La2GeS5 in Pbam, no. 55 by r²SCAN => mean Bader charge (La) 1.91 e, mean Bader charge (Ge) 1.32 e, mean Bader charge (S) -1.03 e
Mo5Ge3C in P6_3/mcm, no. 193 by r²SCAN => mean Bader charge (Mo) 0.62 e, mean Bader charge (Ge) -0.59 e, mean Bader charge (C) -1.35 e
Zr8In2C3N3 in P-3m1, no. 164 by r²SCAN => mean Bader charge (Zr) 1.76 e, mean Bader charge (In) -0.96 e, mean Bader charge (C) -2.09 e, mean Bader charge (N) -1.98 e
Ca5Pd2In in I4/mcm by r²SCAN => mean Bader charge (Ca) 1.28 e, mean Bader charge (Pd) -1.86 e, mean Bader charge (In) -2.70 e
Tl2CrF5 in P4/mmm by r2SCAN+U => mean Bader charge (Tl) 0.89 e, mean Bader charge (Cr) 2.05 e, mean Bader charge (F) -0.77 e
C20H12F6O4 in P-1, no. 2 by r2SCAN+rVV10 => mean Bader charge (C) 0.38 e, mean Bader charge (H) 0.10 e, mean Bader charge (O) -1.18 e, mean Bader charge (F) -0.68 e
Y3Pd2Si4 in C2/m, no. 12 by r²SCAN => mean Bader charge (Y) 1.76 e, mean Bader charge (Pd) -1.42 e, mean Bader charge (Si) -0.62 e
Zr2N2Se in P-3m1, no. 164 by r²SCAN => mean Bader charge (Zr) 2.31 e, mean Bader charge (N) -1.69 e, mean Bader charge (Se) -1.22 e